First-principles data

We ran LDA on Lu3PBi2 [P-3m1] and found that its density of states within about 0.2 eV of the Fermi energy is 0.228 states/eV per atom.
We ran SevenNet-l3i5 (machine-learned potential) on Ba₃CaHf₂O₈ [P-3m1] and found that its E_f is -3.05 eV atom⁻¹.
We ran HSE06+D3 on Hf₂Sn₃S₂Se₈ [P3m1] (+3% (0001) biaxial strain) and found that its εzz (z normal to the (0001) plane) is -1.946 %.
When Sn₂Hg₆Se₆TeS [Imm2] is calculated with r²SCAN, the atomic volume is 24.7 Å^3/atom.
We ran PET-MAD-S 1.6 (machine-learned potential) on Sn5STe4 [Imm2] (-1.5% biaxial strain in the (100) plane) and found that its strain energy is 2.822 meV atom⁻¹ and its ⟨σ∥⟩ (tension positive) is -1.002 GPa.
We ran HSE on Na₂TlPTe₄ [I-42m] and found that its calculated energy gap is 1.38 eV.
We ran AM05 on Pt [R-3m] and found that its density of states within about 0.2 eV of the Fermi energy is 1.852 states/eV per atom and its avg. Fermi velocity vF is 3.518 10⁵ m/s.
We ran GGA-PBEsol on Zr₄Co₃NiSi₄ [Pm] (shear strain of +2.25% between the [010] and [001] directions) and found that its density of states within about 0.4 eV of the Fermi energy is 0.706 states/eV per atom, its strain energy is 2.869 meV atom⁻¹ and its shear stress σs is 2.817 GPa.
When Ba₂Zn₇Al [P-4m2] is calculated with HSE, the density of states within about 0.2 eV of the Fermi energy is 0.516 states/eV per atom.
We ran mBJ on ilmenite-type ZnSnO₃ [R-3] (uniaxial strain ε = -3% along [0001]) and found that its hole conductivity effective mass (directional harmonic mean) is 2.961 m_0.
We ran HISS on Cr₅B₃ [I4/mcm] (-0.75% (001) biaxial strain) and found that its density of states within about 0.4 eV of the Fermi energy is 0.444 states/eV per atom, its strain energy is 2.142 meV atom⁻¹ and its ⟨σ∥⟩ (tension positive) is -5.316 GPa.
When Co2Hf3Si4 [C2/m] is calculated with PET-OMat-S (machine-learned potential), the lowest optical phonon frequency at Γ (imaginary shown as negative) is 67.18 cm^-1.
When GdSH [P4/nmm] (6 GPa) is calculated with HSE, the maximum atom-resolved spin moment is 6.866 μB.
When Ta2PtNiCu2Al2 [P-4m2] is calculated with BEEF-vdW, the atomic volume is 14.6 Å^3/atom.
When Mg₂AgAl [P6₃/mmc] (at the lattice parameters of Mg₂CuAl) is calculated with r²SCAN, the density of states within about 0.2 eV of the Fermi energy is 0.257 states/eV per atom.
When Cu₂CdGeSe₂Te₂ [C2] (-2.4% (010) biaxial strain) is calculated with HSE, the distance from selenium to the furthest atom in its first coordination sphere is 2.674 Å and the εzz (z normal to the (010) plane) is 2.844 %.
When TiZnIn₂ [P4/mmm] is calculated with TM, the density of states within about 0.2 eV of the Fermi energy is 0.331 states/eV per atom and the avg. Fermi velocity vF is 5.975 10⁵ m/s.
When La₂Cu₂AlGa₅ [Amm2] (uniaxial strain ε = -2.4% along [001]) is calculated with r²SCAN+D3(BJ)-ATM, the atomic volume is 18.8 Å^3/atom.
When ordered Ta₀.₅Nb₀.₅Sn₂ [I422] (+1.5% (110) biaxial strain) is calculated with r²SCAN, the lattice constant a is 6.975 Å, the lattice constant c is 5.638 Å, the density is 9.069 g/cm³, the mean nearest-neighbour (NN) spacing is 2.923 Å, the shortest center-to-vertex distance in the Sn coordination polyhedron is 2.954 Å and the distance from tin to the furthest atom in its first coordination sphere is 3.733 Å.
We ran GGA-PBEsol on WTiCrC₃ [P-6m2] (P-6m2-ordered, unlike-pair fraction 0%) and found that its density is 9.207 g/cm³, its mean nearest-neighbour (NN) spacing is 2.101 Å, its lattice constant a is 2.864 Å and its lattice constant c is 16.23 Å.
We ran HSE on ZrTiV₃Ni [R3m] (at the lattice parameters of ZrTiV₃Ir) and found that its calculated energy gap is 0.00 eV.
We ran GGA-PBEsol on K₂MoBr₅I [I4mm] and found that its density of states within about 0.2 eV of the Fermi energy is 0.537 states/eV per atom, its DOS spin polarization near EF is 100 % and its maximum atom-resolved spin moment is 1.599 μB.
When Ta₃In₂ [R-3m] (2 GPa) is calculated with HSE, the density of states within about 0.2 eV of the Fermi energy is 0.419 states/eV per atom.
When YPt5As [P4/mmm] is calculated with PET-OMat-S (machine-learned potential), the E_f is -0.72 eV atom⁻¹.
We ran GGA-PBEsol on Ti5C4 [I4/m] and found that its atomic volume is 11.1 Å^3/atom.
We ran HSE on AgPbOBr [P4/nmm] (2 GPa) and found that its calculated direct band gap is 1.330 eV.
When Co₄Ni₃Cu [P2/m] (+2% [010] uniaxial strain, lateral dimensions fixed) is calculated with SevenNet-l3i5 (machine-learned potential), the strain energy is 4.904 meV atom⁻¹ and the longitudinal stress in uniaxial tension (+) or compression (−) is 7.022 GPa.
When LiNbIrGa [F-43m] is calculated with r²SCAN (remark: without LO-TO splitting), the maximum zone-center phonon frequency (no LO-TO splitting) is 433 cm^-1.
When Ta4CoFe3 [P4/mmm] is calculated with GGA-PBEsol, the transverse elastic wave velocity in the polycrystal is 2.211 km s⁻¹ and the θD from the mean sound velocity is 308.4 K.
We ran PBEsol+DMFT on CuCo₂Al₃ [I4/mmm] and found that its maximum PM-phase persistent d-shell moment is 0.248 μB, its largest equal-time local magnetic moment of any d shell is 1.331 μB and its quasiparticle mass enhancement factor m*/mb is 1.416.
When NbAs2 [C2/m] (-3% biaxial strain in the (100) plane) is calculated with LDA, the strain energy is 28.63 meV atom⁻¹ and the ⟨σ∥⟩ (tension positive) is -8.925 GPa.
When Ba₃FeTa₂O₉ [P-3m1] ((0001) biaxial strain, ε∥ = +3%, ε⊥ = 0) is calculated with r²SCAN, the mean nearest-neighbour (NN) spacing is 2.191 Å and the distance from tantalum to the furthest atom in its first coordination sphere is 2.125 Å.